## ordered In0.25Ga0.75P0.75Sb0.25 (#160), +1% biaxial strain parallel to (0001), zero out-of-plane strain
r2SCAN meta-GGA results
remark: without LO-TO splitting
highest optical phonon frequency at Γ: 359 cm⁻¹

## As2 Ba1 Ni1 Ti1 (#119)
PET-OMat-S (machine-learned potential) results
remark: without LO-TO splitting
highest optical phonon frequency at Γ: 296 cm⁻¹

## IrN2 (P21/c), +2.4% uniaxial strain along [010], other dimensions held
SevenNet-l3i5 (machine-learned potential) results
remark: without LO-TO splitting
highest optical phonon frequency at Γ: 770 cm⁻¹

## MgSe2 (Pnnm)
GGA-PBEsol results
remark: without LO-TO splitting
highest optical phonon frequency at Γ: 272 cm⁻¹

## Ag3Al5 (Amm2)
EAM (force field) results
remark: doubtful: it relaxed to a cell whose proportions differ from the given one's by over 8%; without LO-TO splitting
highest optical phonon frequency at Γ: 271 cm⁻¹

## NbCoSi (F-43m)
BEEF-vdW results
remark: without LO-TO splitting
highest optical phonon frequency at Γ: 326 cm⁻¹

## C5 Ta6 (#12), +2% biaxial strain parallel to (001), zero out-of-plane strain
SevenNet-l3i5 (machine-learned potential) results
remark: without LO-TO splitting
highest optical phonon frequency at Γ: 697 cm⁻¹

## Cu1 Hf1 Mo1 Zr1 (#216), cell parameters taken from HfZrMoIr
GGA-PBEsol results
remark: without LO-TO splitting
highest optical phonon frequency at Γ: 197 cm⁻¹

## ordered GeS0.2Se0.2Te0.6 (#8)
GGA-PBEsol results
remark: without LO-TO splitting
highest optical phonon frequency at Γ: 232 cm⁻¹

## Al4 N1 P2 Sb1 (#115), +1.6% biaxial strain parallel to (110), zero out-of-plane strain
HSE06 hybrid DFT results
remark: without LO-TO splitting
highest optical phonon frequency at Γ: 494 cm⁻¹

## triclinic CaGe2O5, -2% equibiaxial strain in (100)
GGA-PBEsol results
remark: without LO-TO splitting
highest optical phonon frequency at Γ: 876 cm⁻¹

## LuGeNO2 (Imma)
GGA-PBEsol results
remark: without LO-TO splitting
highest optical phonon frequency at Γ: 754 cm⁻¹

## ScSBr (C2/m)
MACE-MPA-0+D3(BJ) (machine-learned potential) results
remark: without LO-TO splitting
highest optical phonon frequency at Γ: 340 cm⁻¹

## Fe7Al2 (P-3m1), at 3 GPa
r2SCAN meta-GGA results
remark: without LO-TO splitting
highest optical phonon frequency at Γ: 363 cm⁻¹

## Ir1 Ni1 W2 (#25), ε_[100] = +3%, uniaxial
r2SCAN meta-GGA results
remark: without LO-TO splitting
highest optical phonon frequency at Γ: 226 cm⁻¹

## ordered CsAgCdTe1.5Se0.5 (#5)
PET-OMAD-S (machine-learned potential) results
remark: without LO-TO splitting
highest optical phonon frequency at Γ: 159 cm⁻¹

## Ga2ZnGeN4 (I-4)
PET-OMAD-S (machine-learned potential) results
remark: without LO-TO splitting
highest optical phonon frequency at Γ: 690 cm⁻¹

## SrAs3 (strontium triarsenide) (#12)
MACE-MPA-0 (machine-learned potential) results
remark: without LO-TO splitting
highest optical phonon frequency at Γ: 197 cm⁻¹

## ordered InP0.25As0.5Sb0.25 (#115)
DFT-LDA results
remark: without LO-TO splitting
highest optical phonon frequency at Γ: 298 cm⁻¹

## ordered Mg0.5Zn0.5TlF3 (#225)
r2SCAN meta-GGA results
remark: without LO-TO splitting
highest optical phonon frequency at Γ: 463 cm⁻¹

## MgRh5 (R32), +2.4% biaxial strain in the (0001) plane, other dimensions held
r2SCAN meta-GGA results
remark: without LO-TO splitting
highest optical phonon frequency at Γ: 310 cm⁻¹

## Tl2SnZn2Te4 (C2/m), on the lattice of Cs2SnZn2Te4
r2SCAN meta-GGA results
remark: without LO-TO splitting
highest optical phonon frequency at Γ: 174 cm⁻¹

## MoRu3 (P63/mmc)
GGA-PBEsol results
remark: without LO-TO splitting
highest optical phonon frequency at Γ: 239 cm⁻¹

## Se6 Sn2 Ti1 (#148)
DFT-LDA results
remark: doubtful: it relaxed to a cell whose proportions differ from the given one's by over 8%; without LO-TO splitting
highest optical phonon frequency at Γ: 260 cm⁻¹

## HfZrZn2 (P4/mmm)
PET-OMAD-S (machine-learned potential) results
remark: without LO-TO splitting
highest optical phonon frequency at Γ: 185 cm⁻¹

## Br1 H2 I3 Tl2 (#42)
GGA-PBEsol results
remark: without LO-TO splitting
highest optical phonon frequency at Γ: 1127 cm⁻¹

## Br4 Nb1 O1 Tl1 (#5), at 4 GPa
rVV10 results
remark: without LO-TO splitting
highest optical phonon frequency at Γ: 600 cm⁻¹

## ZrPt2S3Se3 (Cm)
rVV10 results
remark: without LO-TO splitting
highest optical phonon frequency at Γ: 338 cm⁻¹

## Cd1 Pb3 S4 (#166)
GGA-PBEsol results
remark: without LO-TO splitting
highest optical phonon frequency at Γ: 242 cm⁻¹

## Fr1 I4 Na3 (#65)
PET-MAD-S 1.6 (machine-learned potential) results
remark: without LO-TO splitting
highest optical phonon frequency at Γ: 154 cm⁻¹

## MgSe (magnesium selenide) (#160), ε_[1-100] = +0.8%, uniaxial
GGA-PBEsol results
remark: without LO-TO splitting
highest optical phonon frequency at Γ: 306 cm⁻¹

## Cd2 Hg1 S3 (#186)
PET-OMat-S (machine-learned potential) results
remark: without LO-TO splitting
highest optical phonon frequency at Γ: 277 cm⁻¹